Within r2SCAN, O interstitial at the asymmetric Σ75 (3 -4 0)/(2 -11 10) grain boundary in fcc Ir (misorientation 52.2°) (MLFF-screened site, rank 42 out of 132 counting from the most stable, areal solute concentration 0.9 atoms/nm²) is found to have a minimum O-Ir internuclear distance of 1.97 angstrom, a Bader charge on the oxygen solute of -0.93 e and a Voronoi volume of the oxygen solute atom of 11.4 Å³.